Simulation summary

* orthorhombic CdNi₂ (space group Pnma, No. 62): DFT-r2SCAN bulk modulus B_0 147 GPa
* tetragonal In₂PAs (space group P4/mmm, No. 123): GFN1-xTB (tight binding) bulk modulus B_0 98 GPa